DFT results

ωB97M-V//ωB97X-D3(BJ) run on gas-phase dissociation iPr → CH3CH + CH3, parent molecule: isopropyl radical (remark: not checked against measurements; a ground state's spin is unsure) finished: bond dissociation energy D_0 = 4.23 eV
r²SCAN ΔSCF run on amorphous HfO2 between TiN(001) electrodes with 5.2 more O per nm², N atom (bonded to 6 Ti at 2.08 to 2.32 Å; 2.1 Å into the electrode from the electrode's outer plane) in a stack (remark: atoms' shifts narrowly missed their lab check; one small model of the interface; the stack has a lower, rebuilt form) finished: N 1s BE (vs. EF, calibrated to one measured line) = 396.95 eV, N 1s BE shift vs. the electrode-interior average = -0.34 eV
RPBE//rev-vdW-DF2 run on reaction Zn(N(CH3)2)(C2H5)* → Zn(C2H5)* + N(CH3)2* on W(110) (remark: this method puts whole depositions too far uphill) finished: reaction energy relative to isolated adsorbed species, without coadsorbate interactions = -0.55 eV
r²SCAN+rVV10 run on clean NiSi(010) slab (Miller indices referred to the Pnma cell with b shortest), surface Si atom (bonded to 4 Ni and Si, and to C of the adsorbate; 0.1 Å above the adsorbate-free surface's top heavy atom; one of 2 alike) beside intact adsorbed pyridine, coverage 0.89 × 10¹⁴ cm⁻² (remark: the thin slab distorts; the surface is metastable, as it has a lower form) finished: minimum bond distance r_min(Si–Ni) = 2.33 Å, longest Si-Ni bond distance = 2.51 Å, interatomic distance between bonded Si atoms = 2.44 Å, distance from surface Si to the bonded C atom of the adsorbate = 2.04 Å